a-In-Ga-O (cation ratio In:Ga = 3:1), O atom (bonded to 3 In at 2.01 to 2.14 Å) (the higher in coupling of 2 such), defect-free, quenched sample 7 / LAK on r2SCAN geometries (remark: such values missed their lab check; a learned potential made the glass) / C_Q (e²qQ/h) of ¹⁷O: 4.71 MHz
amorphous In-Ga oxide (In:Ga = 2:1), O atom (bonded to 1 In and 2 Ga; 3.68 Å from the defect) at interstitial H (charge -1; as a hydroxyl; nearest metals In at 2.8 Å, In at 2.8 Å, In at 3.0 Å, In at 3.0 Å and In at 3.2 Å) / HSE06 on r2SCAN geometries (remark: such values missed their lab check; a learned potential made the glass; metals trap two of the electrons, and in HSE06 such forms are almost never as stable as charge +1; includes a lasting rearrangement of the glass) / C_Q (e²qQ/h) of ¹⁷O: 6.08 MHz
a-Ga-Zn-O (cation ratio Ga:Zn = 1:2), O atom (bonded to 1 Ga and 3 Zn; 3.34 Å from the defect) at an O vacancy holding two H (charge 0; as two H on metals; the missing O was bonded to 4 Zn; nearest metals Zn at 1.6 Å, Zn at 1.8 Å, Zn at 2.3 Å, Zn at 2.6 Å and Zn at 3.4 Å) / r2SCAN meta-GGA (remark: such values missed their lab check; a learned potential made the glass) / C_Q (e²qQ/h) of ¹⁷O: -2.88 MHz / quadrupole asymmetry parameter η: 0.56
amorphous oxide with a metal composition of In:Ga:Zn = 5:1:6, O atom (bonded to 1 Ga and 2 Zn at 1.82 to 1.94 Å), defect-free, quenched sample 6 / LAK on r2SCAN geometries (remark: such values missed their lab check; a learned potential made the glass) / C_Q (e²qQ/h) of ¹⁷O: 2.81 MHz
amorphous oxide with a metal composition of In:Ga:Zn = 2:1:3, O atom (bonded to 1 In, 1 Ga and 2 Zn; 2.88 Å from the defect) at interstitial H (charge -1; as a hydroxyl; nearest metals Zn at 2.3 Å, Zn at 2.4 Å, Zn at 2.5 Å, Zn at 2.6 Å and In at 2.8 Å) / r2SCAN meta-GGA (remark: such values missed their lab check; a learned potential made the glass; metals trap two of the electrons, and in HSE06 such forms are almost never as stable as charge +1; includes a lasting rearrangement of the glass) / C_Q (e²qQ/h) of ¹⁷O: 3.18 MHz / quadrupole asymmetry parameter η: 0.64
amorphous Ga-Zn oxide (Ga:Zn = 5:1), O atom (bonded to 2 Ga and 2 Zn; 2.78 Å from the defect) at an O vacancy with one H 2.9 Å away (charge -1; as H on metal; the missing O was bonded to 3 Ga; the metals nearest to the vacant site are Ga at 1.6 Å, Ga at 1.6 Å, Ga at 2.1 Å, Ga at 3.4 Å and Ga at 3.4 Å) / r2SCAN meta-GGA (remark: such values missed their lab check; a learned potential made the glass; metals trap two of the electrons) / C_Q (e²qQ/h) of ¹⁷O: -1.71 MHz / quadrupole asymmetry parameter η: 0.72
amorphous oxide with a metal composition of In:Ga:Zn = 1:4:1, O atom (bonded to 1 In and 2 Ga; 3.27 Å from the defect) at an O vacancy (charge 0; the missing O was bonded to 1 In, 1 Ga and 2 Zn; nearest metals Zn at 1.7 Å, In at 1.7 Å, Zn at 1.8 Å, Ga at 2.4 Å and Ga at 3.6 Å) / HSE06 on r2SCAN geometries (remark: such values missed their lab check; a learned potential made the glass) / C_Q (e²qQ/h) of ¹⁷O: 5.44 MHz
amorphous In2O3 (a-In2O3), O atom (bonded to 4 In; 3.01 Å from the defect) (the higher in coupling of 2 such) at an O vacancy holding one H (charge +1; as H on metal; the missing O was bonded to 4 In; nearest metals In at 2.3 Å, In at 2.4 Å, In at 2.5 Å, In at 2.5 Å and In at 3.0 Å) / HSE06 on r2SCAN geometries (remark: such values missed their lab check; a learned potential made the glass) / C_Q (e²qQ/h) of ¹⁷O: 3.35 MHz
amorphous oxide with a metal composition of In:Ga:Zn = 1:1:2, O atom (bonded to 1 In, 1 Ga and 1 Zn; 3.62 Å from the defect) at an O vacancy holding one H (charge -1; as H on metal; the missing O was bonded to 1 In, 1 Ga and 2 Zn; nearest metals In at 1.7 Å, Zn at 2.1 Å, Zn at 2.2 Å, Ga at 2.6 Å and Ga at 3.5 Å) / HSE06 on r2SCAN geometries (remark: such values missed their lab check; a learned potential made the glass; metals trap two of the electrons, and in HSE06 such forms are almost never as stable as charge +1) / C_Q (e²qQ/h) of ¹⁷O: 3.92 MHz
a-In-Zn-O (cation ratio In:Zn = 1:3), O atom (bonded to 4 Zn; 3.71 Å from the defect) at two interstitial H from a split H2 (charge 0; as one H on metal and a hydroxyl; the metals nearest to either H are Zn at 1.6 Å, Zn at 1.7 Å, Zn at 2.5 Å, Zn at 2.5 Å and In at 2.7 Å) / LAK on r2SCAN geometries (remark: such values missed their lab check; a learned potential made the glass; includes a lasting rearrangement of the glass) / C_Q (e²qQ/h) of ¹⁷O: 2.09 MHz
a-Ga-Zn-O (cation ratio Ga:Zn = 1:1), O atom (bonded to 3 Ga; 3.38 Å from the defect) at an O vacancy (charge 0; the missing O was bonded to 3 Ga; nearest metals Ga at 1.6 Å, Ga at 1.7 Å, Ga at 2.4 Å, Zn at 3.0 Å and Zn at 3.4 Å) / r2SCAN meta-GGA (remark: such values missed their lab check; a learned potential made the glass) / C_Q (e²qQ/h) of ¹⁷O: 5.23 MHz / quadrupole asymmetry parameter η: 0.47
a-Ga-Zn-O (cation ratio Ga:Zn = 2:1), O atom (bonded to 3 Ga; 2.46 Å from the defect) at interstitial H (charge -1; as a hydroxyl; nearest metals Ga at 2.4 Å, Ga at 2.6 Å, Ga at 2.8 Å, Ga at 2.9 Å and Ga at 3.1 Å) / r2SCAN meta-GGA (remark: such values missed their lab check; a learned potential made the glass; metals trap two of the electrons) / C_Q (e²qQ/h) of ¹⁷O: 4.15 MHz / quadrupole asymmetry parameter η: 0.70
a-In-Zn-O (cation ratio In:Zn = 1:5), O atom (bonded to 4 Zn; 3.68 Å from the defect) at interstitial H (charge -1; as H on metal; nearest metals Zn at 1.7 Å, Zn at 1.8 Å, Zn at 2.2 Å, Zn at 2.7 Å and Zn at 2.7 Å) / HSE06 on r2SCAN geometries (remark: such values missed their lab check; a learned potential made the glass; usually not the lowest form at this charge; the sign means little, as η is near 1) / C_Q (e²qQ/h) of ¹⁷O: -2.25 MHz
amorphous oxide with a metal composition of In:Ga:Zn = 4:2:3, O atom (bonded to 3 In; to 4 In without the defect; 2.36 Å from the defect) at an O vacancy (charge +2; the missing O was bonded to 2 In, 1 Ga and 1 Zn; nearest metals In at 2.1 Å, Zn at 2.3 Å, Ga at 2.5 Å, In at 2.7 Å and In at 3.4 Å) / LAK on r2SCAN geometries (remark: such values missed their lab check; a learned potential made the glass) / C_Q (e²qQ/h) of ¹⁷O: 3.92 MHz
amorphous oxide with a metal composition of In:Ga:Zn = 3:1:2, O atom (neighbours Zn at 2.02 Å (which has 5 O), In at 2.11 Å (5 O), In at 2.19 Å (5 O), In at 2.21 Å (5 O); 2.55 Å from the defect) at an O vacancy holding two H (charge 0; as two H on metals; the missing O was bonded to 4 In; nearest metals In at 2.1 Å, In at 2.2 Å, In at 2.5 Å, In at 2.5 Å and Ga at 3.6 Å) / HSE06 on r2SCAN geometries (remark: such values missed their lab check; a learned potential made the glass) / C_Q (e²qQ/h) of ¹⁷O: 3.05 MHz / quadrupole asymmetry parameter η: 0.76
a-In-Zn-O (cation ratio In:Zn = 1:2), O atom (bonded to 2 In and 2 Zn; to 1 In and 3 Zn without the defect; 3.72 Å from the defect) at interstitial H (charge +1; as a hydroxyl; nearest metals Zn at 2.3 Å, In at 2.7 Å, Zn at 2.8 Å, In at 2.9 Å and Zn at 3.0 Å) / r2SCAN meta-GGA (remark: such values missed their lab check; a learned potential made the glass; includes a lasting rearrangement of the glass) / C_Q (e²qQ/h) of ¹⁷O: 3.99 MHz / quadrupole asymmetry parameter η: 0.73
amorphous In-Ga-Zn oxide (In:Ga:Zn = 3:2:1), O atom (bonded to 3 In and 1 Ga; 3.65 Å from the defect) at an O vacancy (charge 0; the missing O was bonded to 3 In and 1 Ga; nearest metals In at 1.9 Å, In at 2.1 Å, In at 2.4 Å, Ga at 2.4 Å and Ga at 3.7 Å) / HSE06 on r2SCAN geometries (remark: such values missed their lab check; a learned potential made the glass; it may ionize in a larger cell) / C_Q (e²qQ/h) of ¹⁷O: 5.62 MHz
amorphous Ga2O3 (a-Ga2O3), O atom (of a hydroxyl; neighbours Ga at 1.87 Å (which has 4 O), Ga at 1.98 Å (5 O); H at 0.983 Å; 0.98 Å from the defect) at interstitial H (charge +1; as a hydroxyl; nearest metals Ga at 2.4 Å, Ga at 2.5 Å, Ga at 2.8 Å, Ga at 3.0 Å and Ga at 3.1 Å) / r2SCAN meta-GGA (remark: such values missed their lab check; a learned potential made the glass; includes a lasting rearrangement of the glass) / C_Q (e²qQ/h) of ¹⁷O: 6.49 MHz / quadrupole asymmetry parameter η: 0.75
a-In-Ga-O (cation ratio In:Ga = 1:1), O atom (bonded to 3 Ga; 3.37 Å from the defect) at an O vacancy (charge +2; the missing O was bonded to 1 In and 2 Ga; nearest metals In at 2.4 Å, Ga at 2.9 Å, In at 3.3 Å, Ga at 3.4 Å and Ga at 3.5 Å) / LAK on r2SCAN geometries (remark: such values missed their lab check; a learned potential made the glass; includes a lasting rearrangement of the glass) / C_Q (e²qQ/h) of ¹⁷O: 4.83 MHz
a-In-Ga-O (cation ratio In:Ga = 1:5), O atom (bonded to 3 Ga at 1.85 to 1.90 Å), defect-free, quenched sample 8 / LAK on r2SCAN geometries (remark: such values missed their lab check; a learned potential made the glass) / C_Q (e²qQ/h) of ¹⁷O: 4.99 MHz
a-In-Zn-O (cation ratio In:Zn = 2:1), O atom (bonded to 4 In; 3.50 Å from the defect) at interstitial H (charge +1; as a hydroxyl; nearest metals Zn at 2.5 Å, In at 2.6 Å, In at 2.6 Å, Zn at 2.7 Å and In at 2.8 Å) / LAK on r2SCAN geometries (remark: such values missed their lab check; a learned potential made the glass; the sign means little, as η is near 1) / C_Q (e²qQ/h) of ¹⁷O: -1.46 MHz
amorphous oxide with a metal composition of In:Ga:Zn = 1:3:6, O atom (bonded to 1 In, 1 Ga and 1 Zn; 3.53 Å from the defect) at an O vacancy holding one H (charge +1; as H on metal; the missing O was bonded to 3 In and 1 Zn; nearest metals In at 2.2 Å, In at 2.5 Å, Zn at 2.5 Å, In at 2.5 Å and In at 3.0 Å) / r2SCAN meta-GGA (remark: such values missed their lab check; a learned potential made the glass) / C_Q (e²qQ/h) of ¹⁷O: 4.92 MHz / quadrupole asymmetry parameter η: 0.76
amorphous oxide with a metal composition of In:Ga:Zn = 1:2:1, O atom (bonded to 1 In, 1 Ga and 1 Zn; 2.76 Å from the defect) at interstitial H (charge -1; as H on metal; nearest metals Zn at 1.6 Å, Ga at 1.9 Å, Ga at 3.0 Å, Ga at 3.1 Å and Ga at 3.2 Å) / LAK on r2SCAN geometries (remark: such values missed their lab check; a learned potential made the glass; usually not the lowest form at this charge) / C_Q (e²qQ/h) of ¹⁷O: 5.05 MHz
amorphous oxide with a metal composition of In:Ga:Zn = 3:1:1, O atom (bonded to 1 In, 1 Ga and 2 Zn at 1.97 to 2.14 Å), defect-free, quenched sample 7 / LAK on r2SCAN geometries (remark: such values missed their lab check; a learned potential made the glass) / C_Q (e²qQ/h) of ¹⁷O: -1.75 MHz